Relaxed structures from a DFT study of SiHC(CH3)(NCH3)2 adsorbed on Ni/Si-terminated NiSi(010) (axes b < a < c)

They can include metastable forms and reference structures, such as a clean host or a free molecule. Learned potentials proposed many of the starting structures, and made any amorphous part.

A slab (C4H10N2Ni40Si41), relaxed in rev-vdW-DF2 with the first 32 atoms held:
97
Lattice="11.2008 0 0 -5.6004 10.3126 0 0 0 25" pbc="T T F"
Ni 1.742 0.04 6
Ni 7.342 0.04 6
Si -0.473 0.931 6
Si 5.128 0.931 6
Ni 1.058 2.618 6
Ni 6.659 2.618 6
Si 3.273 3.509 6
Si 8.873 3.509 6
Ni 1.742 5.196 6
Ni 7.343 5.196 6
Si -0.473 6.087 6
Si 5.128 6.087 6
Ni 1.058 7.774 6
Ni 6.659 7.774 6
Si -2.328 8.666 6
Si 3.273 8.666 6
Si 2.328 1.647 7.682
Si 7.928 1.647 7.682
Ni -1.058 2.538 7.682
Ni 4.542 2.538 7.682
Si 0.473 4.225 7.682
Si 6.073 4.225 7.682
Ni -1.742 5.117 7.682
Ni 3.858 5.117 7.682
Si -3.273 6.803 7.682
Si 2.328 6.803 7.682
Ni -1.058 7.695 7.682
Ni 4.542 7.695 7.682
Si 0.473 9.382 7.682
Si 6.073 9.382 7.682
Ni -1.742 10.273 7.682
Ni 3.858 10.273 7.682
Ni 1.764 0.034 9.334
Si 5.173 0.915 9.316
Ni 1.04 2.631 9.348
Si 3.228 3.527 9.305
Si 5.143 6.106 9.329
Si 3.247 8.691 9.326
Ni 7.352 0.059 9.364
Si -0.474 0.946 9.351
Ni 6.687 2.636 9.383
Si 8.885 3.532 9.372
Ni 1.705 5.215 9.405
Ni 7.355 5.208 9.357
Si -0.521 6.1 9.397
Ni 1.031 7.78 9.361
Ni 6.681 7.786 9.363
Si -2.298 8.642 9.383
Ni 4.555 2.528 10.888
Si 2.396 1.649 10.964
Si 0.419 4.195 11.027
Si 5.995 4.278 10.981
Ni 3.824 5.135 10.969
Si 2.356 6.858 11.017
Ni 4.52 7.731 10.952
Si 0.473 9.351 11.049
Si 6.061 9.411 10.989
Ni -1.698 10.271 10.998
Ni 3.88 10.3 11.048
Si 7.947 1.659 11.08
Ni -1.102 2.544 11.077
Si -3.259 6.769 11.059
Ni -1.711 5.099 11.168
Ni -1.065 7.658 11.17
Ni 1.76 0.109 12.53
Ni 6.591 2.705 12.492
Ni 1.762 5.174 12.536
Ni 6.595 7.831 12.502
Ni 7.343 0.06 12.57
Si -0.325 0.932 12.619
Si 5.205 0.931 12.638
Ni 1.153 2.625 12.588
Si 3.351 3.443 12.62
Ni 7.174 5.273 12.562
Ni 1.136 7.812 12.597
Si -2.471 8.698 12.601
Si 5.062 6.127 12.672
Si 3.272 8.649 12.71
Si 8.704 3.607 12.797
Si -0.363 6.124 12.857
Si 0.999 3.967 14.329
N -1.866 3.501 14.435
H -3.169 6.05 14.449
N -1.036 5.774 14.46
H 8.298 1.695 14.691
H -2.183 7.502 14.784
C -0.823 4.404 14.956
C -2.234 6.415 14.956
C 9.063 2.295 15.208
H 9.969 1.664 15.317
H 1.895 4.042 15.535
H -2.36 6.248 16.035
H 8.679 2.528 16.214
C -0.756 4.376 16.492
H -0.086 5.179 16.828
H -0.352 3.424 16.863
H -1.743 4.523 16.956

A slab (C4H10N2Ni40Si41), relaxed in rev-vdW-DF2 with the first 32 atoms held:
97
Lattice="11.2008 0 0 -5.6004 10.3126 0 0 0 25" pbc="T T F"
Ni 1.742 0.04 6
Ni 7.342 0.04 6
Si -0.473 0.931 6
Si 5.128 0.931 6
Ni 1.058 2.618 6
Ni 6.659 2.618 6
Si 3.273 3.509 6
Si 8.873 3.509 6
Ni 1.742 5.196 6
Ni 7.343 5.196 6
Si -0.473 6.087 6
Si 5.128 6.087 6
Ni 1.058 7.774 6
Ni 6.659 7.774 6
Si -2.328 8.666 6
Si 3.273 8.666 6
Si 2.328 1.647 7.682
Si 7.928 1.647 7.682
Ni -1.058 2.538 7.682
Ni 4.542 2.538 7.682
Si 0.473 4.225 7.682
Si 6.073 4.225 7.682
Ni -1.742 5.117 7.682
Ni 3.858 5.117 7.682
Si -3.273 6.803 7.682
Si 2.328 6.803 7.682
Ni -1.058 7.695 7.682
Ni 4.542 7.695 7.682
Si 0.473 9.382 7.682
Si 6.073 9.382 7.682
Ni -1.742 10.273 7.682
Ni 3.858 10.273 7.682
Si 5.141 0.963 9.324
Si -0.427 6.071 9.314
Ni 6.627 7.781 9.343
Si -2.388 8.679 9.291
Ni 7.373 0.046 9.355
Ni 1.719 0.054 9.376
Si -0.489 0.91 9.371
Ni 1.04 2.622 9.352
Ni 6.661 2.633 9.351
Si 3.272 3.542 9.361
Si 8.863 3.503 9.352
Ni 1.762 5.214 9.358
Ni 7.327 5.212 9.401
Si 5.101 6.093 9.383
Ni 1.088 7.788 9.369
Si 3.295 8.67 9.371
Ni -1.064 7.697 10.849
Ni -1.752 10.3 10.936
Si 7.955 1.608 11.027
Si 2.321 1.67 11.03
Ni -1.078 2.506 11.04
Ni 4.5 2.563 11.027
Si 0.441 4.209 11.004
Si 6.037 4.208 11.036
Ni -1.72 5.118 10.974
Si -3.223 6.895 11.026
Si 0.401 9.435 10.951
Si 2.323 6.808 11.085
Ni 4.516 7.697 11.104
Si 6.098 9.309 11.072
Ni 3.907 10.225 11.14
Ni 3.894 5.165 11.157
Ni 7.41 5.237 12.412
Ni 1.85 0.007 12.542
Ni 7.229 0.083 12.531
Ni 6.643 2.612 12.529
Ni 0.898 7.851 12.459
Ni 1.048 2.659 12.561
Ni 1.672 5.215 12.555
Si -0.463 6.056 12.639
Si 5.103 0.899 12.69
Si 3.163 3.5 12.69
Si 8.775 3.467 12.651
Si 5.355 6.224 12.696
Si -2.1 8.664 12.681
Si 3.074 8.658 12.746
Si -0.428 0.97 12.752
Ni -4.27 7.88 12.845
N 5.655 6.973 14.33
Si -5.197 9.724 14.254
N 3.54 8.239 14.391
H 1.562 7.609 14.716
H 6.884 5.325 14.791
C 4.901 8.207 14.874
C 2.549 7.516 15.196
C 6.376 6.146 15.322
H 2.776 6.434 15.267
H -4.539 10.246 15.5
H 7.147 6.73 15.845
H 5.684 5.702 16.055
H 2.462 7.937 16.209
C 4.952 8.276 16.404
H 4.412 9.18 16.722
H 5.982 8.364 16.77
H 4.487 7.406 16.889

A slab (C4H10N2Ni40Si41), relaxed in rev-vdW-DF2 with the first 32 atoms held:
97
Lattice="11.2008 0 0 -5.6004 10.3126 0 0 0 25" pbc="T T F"
Ni 1.742 0.04 6
Ni 7.342 0.04 6
Si -0.473 0.931 6
Si 5.128 0.931 6
Ni 1.058 2.618 6
Ni 6.659 2.618 6
Si 3.273 3.509 6
Si 8.873 3.509 6
Ni 1.742 5.196 6
Ni 7.343 5.196 6
Si -0.473 6.087 6
Si 5.128 6.087 6
Ni 1.058 7.774 6
Ni 6.659 7.774 6
Si -2.328 8.666 6
Si 3.273 8.666 6
Si 2.328 1.647 7.682
Si 7.928 1.647 7.682
Ni -1.058 2.538 7.682
Ni 4.542 2.538 7.682
Si 0.473 4.225 7.682
Si 6.073 4.225 7.682
Ni -1.742 5.117 7.682
Ni 3.858 5.117 7.682
Si -3.273 6.803 7.682
Si 2.328 6.803 7.682
Ni -1.058 7.695 7.682
Ni 4.542 7.695 7.682
Si 0.473 9.382 7.682
Si 6.073 9.382 7.682
Ni -1.742 10.273 7.682
Ni 3.858 10.273 7.682
Si 5.134 0.988 9.349
Si 8.82 3.459 9.311
Si -0.396 6.099 9.266
Ni 1.092 7.809 9.321
Si -2.377 8.698 9.295
Ni 7.372 0.045 9.353
Ni 1.729 0.068 9.362
Si -0.477 0.905 9.366
Ni 1.071 2.618 9.374
Ni 6.648 2.636 9.378
Si 3.318 3.521 9.414
Ni 1.785 5.203 9.402
Ni 7.291 5.191 9.379
Si 5.098 6.093 9.391
Ni 6.618 7.786 9.357
Si 3.329 8.681 9.385
Ni -1.761 5.096 10.774
Ni -1.057 7.711 10.847
Si 0.351 4.22 10.945
Si -3.194 6.846 10.933
Si 7.957 1.588 11.045
Ni -1.078 2.479 10.994
Si 2.348 6.85 11.007
Si 0.461 9.389 10.981
Ni -1.723 10.31 10.952
Si 2.349 1.68 11.067
Si 6.082 4.212 11.131
Si 6.08 9.362 11.06
Ni 3.907 10.227 11.13
Ni 4.483 2.592 11.201
Ni 3.907 5.157 11.173
Ni 4.533 7.678 11.164
Ni 1.823 0.052 12.548
Ni 1.025 2.727 12.517
Ni 1.522 5.323 12.492
Ni 7.58 5.263 12.479
Ni 0.874 7.741 12.504
Ni 6.873 7.848 12.537
Si 5.238 0.864 12.607
Ni 6.733 2.608 12.58
Si -0.705 6.03 12.599
Ni 1.729 10.304 12.572
Si -0.306 0.917 12.698
Si 8.886 3.441 12.661
Si 5.434 6.099 12.736
Si -2.178 8.657 12.667
Si 3.117 8.532 12.846
Si 3.079 3.74 12.867
Si 2.363 6.639 14.162
N 3.726 4.045 14.472
N 5.093 5.993 14.475
H 5.67 3.2 14.807
H 6.598 7.433 14.77
H 4.285 2.071 14.889
C 3.832 5.441 14.93
C 4.608 3.094 15.131
C 5.662 7.09 15.254
H 4.98 7.963 15.315
H 1.562 7.073 15.363
H 4.573 3.196 16.225
H 5.923 6.763 16.271
C 3.627 5.535 16.446
H 2.699 5.01 16.708
H 3.534 6.575 16.783
H 4.461 5.075 16.998

A slab (C4H10N2Ni40Si41), relaxed in rev-vdW-DF2 with the first 32 atoms held:
97
Lattice="11.2008 0 0 -5.6004 10.3126 0 0 0 25" pbc="T T F"
Ni 1.742 0.04 6
Ni 7.342 0.04 6
Si -0.473 0.931 6
Si 5.128 0.931 6
Ni 1.058 2.618 6
Ni 6.659 2.618 6
Si 3.273 3.509 6
Si 8.873 3.509 6
Ni 1.742 5.196 6
Ni 7.343 5.196 6
Si -0.473 6.087 6
Si 5.128 6.087 6
Ni 1.058 7.774 6
Ni 6.659 7.774 6
Si -2.328 8.666 6
Si 3.273 8.666 6
Si 2.328 1.647 7.682
Si 7.928 1.647 7.682
Ni -1.058 2.538 7.682
Ni 4.542 2.538 7.682
Si 0.473 4.225 7.682
Si 6.073 4.225 7.682
Ni -1.742 5.117 7.682
Ni 3.858 5.117 7.682
Si -3.273 6.803 7.682
Si 2.328 6.803 7.682
Ni -1.058 7.695 7.682
Ni 4.542 7.695 7.682
Si 0.473 9.382 7.682
Si 6.073 9.382 7.682
Ni -1.742 10.273 7.682
Ni 3.858 10.273 7.682
Si 5.206 0.942 9.266
Ni 6.693 2.652 9.321
Si 3.222 3.541 9.294
Si 5.135 6.145 9.348
Si -2.381 8.615 9.311
Ni 1.69 0.035 9.38
Ni 7.386 0.046 9.402
Si -0.502 0.936 9.391
Ni 1.017 2.629 9.357
Si 8.929 3.526 9.385
Ni 1.728 5.224 9.361
Ni 7.373 5.202 9.353
Si -0.477 6.061 9.366
Ni 1.071 7.775 9.373
Ni 6.648 7.793 9.378
Si 3.319 8.678 9.415
Ni 4.543 2.554 10.846
Ni -1.761 10.252 10.773
Si 2.407 1.69 10.932
Ni 3.876 5.154 10.945
Si 0.352 9.376 10.946
Si 7.948 1.693 11.008
Si 6.061 4.232 10.98
Si -3.245 6.745 11.048
Ni -1.078 7.635 10.995
Si 0.481 4.207 11.06
Ni -1.693 5.071 11.133
Si 2.349 6.837 11.065
Si 6.083 9.366 11.134
Ni 9.509 0.001 11.174
Ni -1.067 2.523 11.164
Ni 4.482 7.747 11.202
Ni 1.982 0.108 12.48
Ni 7.123 0.165 12.494
Ni 6.473 2.585 12.504
Ni 1.278 2.696 12.537
Ni 1.826 5.21 12.548
Ni 1.029 7.884 12.519
Si 4.896 0.872 12.597
Ni 7.326 5.146 12.573
Si 5.232 6.015 12.606
Ni 6.73 7.761 12.585
Si -0.163 0.948 12.735
Si 3.428 3.505 12.668
Si -0.304 6.075 12.698
Si -2.317 8.596 12.662
Si 8.715 3.376 12.845
Si 3.082 8.897 12.87
Si 7.966 1.48 14.162
N 10.699 0.848 14.474
N 3.746 9.205 14.469
H 5.708 8.363 14.713
H 0.996 2.295 14.766
C 9.441 0.289 14.928
H 4.327 7.241 14.909
C 4.664 8.27 15.101
C 0.06 1.95 15.249
H -0.626 2.821 15.304
H 7.166 1.912 15.363
H 4.698 8.407 16.192
H 0.319 1.629 16.269
C 9.233 0.381 16.444
H 2.707 10.164 16.704
H 9.136 1.42 16.782
H 4.468 10.236 16.998
